First-principles data

When NbReSi [P31m] is calculated with PBEsol, the DOS within ~0.4 eV of E_F is 0.582 states/eV per atom. When orthorhombic MgZnGe4O10 [Amm2, #38] is calculated with PBE, the atomic volume is 11.1 Å³/atom.